A Ga atom (bonded to 4 O at 1.80 to 1.89 Å) (the higher in coupling of 2 such) in amorphous In-Ga-Zn oxide (In:Ga:Zn = 2:3:1) (defect-free, quenched sample 1) was studied in r2SCAN with semicore states (remark: such values missed their lab check; a learned potential made the glass; the sign means little, as η is near 1), where its ⁷¹Ga QCC (C_Q) equals 17.5 MHz.
A Ga atom (bonded to 5 O; 2.01 Å from the defect) at an O vacancy (charge +2; the missing O was bonded to 2 In and 2 Ga; nearest metals Ga at 2.0 Å, Ga at 2.3 Å, In at 2.5 Å, In at 2.5 Å and Ga at 3.0 Å) in a-InGaZnO<sub>4</sub> obtained at a quenching rate of 3 K ps⁻¹ was studied in DFT (r2SCAN) (remark: such values missed their lab check; a learned potential made the glass), where its ⁷¹Ga QCC (C_Q) equals 12.7 MHz and its EFG tensor asymmetry equals 0.06.